{"formula": "aqueous oxidation of the Si-Ge bond of Si(OH)-Ge at a corner of a ten-atom cage cut from silicon and capped with H, as on a (111) face, with Si elsewhere (a cluster model of SiGe) by HO2⁻", "case": "reactants plus 3 explicit H2O, etchant conc. 1 M, multistep oxidative route", "xc": "ωB97M-V/C-PCM//B3LYP-D4", "remark": "this method missed its lab check; the change with temperature is unreliable; ωB97M-V's barriers for Ge and SiGe are far above those from measured etch rates", "log10 of the Eyring rate per bond in s⁻¹ (80 °C, 1 mol/L of etchant)": 6.6}
{"formula": "H₃PO₄-assisted hydrolysis of the Si–O bond in SiF₃-OTi(OH)₃ (titanium silicate cluster model) in aqueous solution", "case": "3 added explicit waters, c(etchant) = 1 mol/L, along the associative path", "xc": "r²SCAN-D4/SMD//B3LYP-D4", "remark": "this method missed its lab check; the change with temperature is unreliable; the metal has fewer neighbors than in many solids, so may react far more easily than its film; the metal may hold too few waters; forms with a further bridge, which can be much lower, were left out", "log10 of the Eyring rate per bond in s⁻¹ (80 °C, 1 mol/L of etchant)": 4.7, "log10 of the Eyring rate per bond in s⁻¹ (160 °C, 1 mol/L of etchant)": 4.7}
{"formula": "the aqueous cleavage of the Si-N bond of SiF3-NHSi(NH2)3 (a cluster model of silicon nitride) by water", "case": "3 further explicit waters, in pure water, associative path", "xc": "PBE0-D3(BJ)/SMD//B3LYP-D4", "remark": "this method missed its lab check; the change with temperature is unreliable; ωB97M-V's Si-N barriers are far below those from measured etch rates", "log10 of the Eyring rate per bond in s⁻¹ (80 °C, in pure water)": 5.9, "log10 of the Eyring rate per bond in s⁻¹ (160 °C, in pure water)": 6.9}
{"formula": "H₂SO₄ attack on a Zr(OH)₃-OZr(OH)₃ cluster representing ZrO₂ with Zr–O bond rupture in aqueous medium", "case": "1 M pre-complexed etchant, +3 explicit H2O, new metal-ligand bond forms first", "xc": "ωB97M-V/C-PCM//B3LYP-D4", "remark": "this method missed its lab check; the change with temperature is unreliable; the metal has fewer neighbors than in many solids, so may react far more easily than its film; the metal may hold too few waters; ωB97M-V's barriers on metals are below measured ones; forms with a further bridge, which can be much lower, were left out", "log10 of the Eyring rate per bond in s⁻¹ (80 °C, 1 mol/L of preassociated etchant)": 2.7, "log10 of the Eyring rate per bond in s⁻¹ (160 °C, 1 mol/L of preassociated etchant)": 4.7}